DFT results

We ran HSE06 (partly with r2SCAN force constants) + T-matrix and Boltzmann transport on Ta on Zn's site in ZnInGaO4 (R3m) (ordered model, charge +3, no free-carrier scattering, 1e20 defects/cm³, averaged over directions) (remark: the same calculation in r2SCAN missed its lab check on dopants that give free carriers; the defect's scattering is probably a little low; the real, disordered material conducts heat much less well) and found that its lattice thermal conductivity at 300 K (with only the defect's force-constant change) is 18.3 W/(m K).